{"compound": "KLiZnO2", "space_group": "C2/m", "method": "r2SCAN meta-GGA", "ε∞ (r2SCAN)": 3.15}
{"compound": "TlH2SCl", "space_group": "Pmma", "method": "r2SCAN meta-GGA", "ε∞ (r2SCAN)": 3.50}
{"compound": "HgSb2O6", "space_group": "P-31m", "method": "r2SCAN meta-GGA", "ε∞ (r2SCAN)": 4.41}
{"compound": "tetragonal Ba2YTaO6", "method": "r2SCAN meta-GGA", "ε∞ (r2SCAN)": 4.27}
{"compound": "Tl2Pb5F12", "space_group": "I4/mmm", "method": "r2SCAN meta-GGA", "ε∞ (r2SCAN)": 3.46}
{"compound": "Ca3La2YO3(BO3)3", "space_group": "P1", "method": "r2SCAN meta-GGA", "ε∞ (r2SCAN)": 3.41}
{"compound": "Na5Co2Al3O10", "space_group": "C2/m", "method": "r2SCAN meta-GGA", "ε∞ (r2SCAN)": 3.64}
{"compound": "Na5YO4", "space_group": "Immm", "method": "r2SCAN meta-GGA", "ε∞ (r2SCAN)": 3.08}
{"compound": "BaPbHf2O6", "space_group": "Fm-3m", "method": "r2SCAN meta-GGA", "ε∞ (r2SCAN)": 5.19}
{"compound": "ThAg2As2", "space_group": "P-3m1", "method": "r2SCAN meta-GGA", "ε∞ (r2SCAN)": 15.36}
{"compound": "Na2MgSnTe4", "space_group": "I-4", "method": "r2SCAN meta-GGA", "ε∞ (r2SCAN)": 5.59}
{"compound": "BaZn2P2", "space_group": "Pnma", "method": "r2SCAN meta-GGA", "ε∞ (r2SCAN)": 10.96}
{"compound": "BeV2O6", "space_group": "I-42d", "method": "r2SCAN meta-GGA", "ε∞ (r2SCAN)": 3.24}
{"compound": "RhBr3", "space_group": "C2/m", "method": "r2SCAN meta-GGA", "ε∞ (r2SCAN)": 6.18}
{"compound": "BeSnF4", "space_group": "C2", "method": "r2SCAN meta-GGA", "ε∞ (r2SCAN)": 2.50}
{"compound": "Ag2InAlTe4", "space_group": "I-4", "method": "r2SCAN meta-GGA", "ε∞ (r2SCAN)": 8.55}